Compound & Space group & Case & Functional & Phonon frequency below which 50% of the heat is carried [cm⁻¹] & Phonon frequency below which 90% of the heat is carried [cm⁻¹] \\
\hline
GaMgN & P4/nmm, no. 129 & 300 K & r²SCAN & 95 & 312 \\
Sc₄Te₅Se & C2/m, no. 12 & 300 K & r2SCAN+rVV10 & 40 & 104 \\
Nb₂Mg₃O₈ & C2/m, no. 12 & 300 K & r²SCAN & 75 & 228 \\
V₆C₅ & P3₁12, no. 151 & 600 K & r²SCAN & 136 & 196 \\